Compound  Symmetry  Case  Functional  Result
Ag2BiSbO4  No. 5  using the K2BiSbO4 cell parameters  HSE06  theoretical smallest direct gap 2.248 eV
carbon dioxide  No. 136  under 2 GPa  GLLB-SC  mean electron effective mass 0.91 m_e